Computed values

- wurtzite-stannite ZnCu<sub>2</sub>GeS<sub>4</sub> in Pmn2<sub>1</sub>, Si replacing Ge, 1 in 4: HSE12 calculated largest spacing between adjacent energy levels near the Fermi level 2.424 eV, calculated HOMO-LUMO gap 2.424 eV; vs measured: undoped ZnCu2GeS4 (orthorhombic, Pmn21): band gap = 2.1 eV
- ZnAg<sub>2</sub>La<sub>3</sub> in P4/mmm: LDA density of states within about 0.2 eV of the Fermi energy 1.049 states/eV per atom
- SnRa<sub>2</sub> in Fm-3m: SCAN+rVV10 (remark: doubtful: it includes the strain energy of another functional's geometry) E<sub>form</sub> -0.6 eV per atom
- Fe<sub>2</sub>YGeP in I4mm, neutral Fe-on-P antisite, 25-atom cell: r²SCAN (remark: doubtful) spin polarisation near the Fermi level 1.19 %, total spin magnetic moment of the cell 6.765 μ_B, maximum local spin moment 2.485 μ_B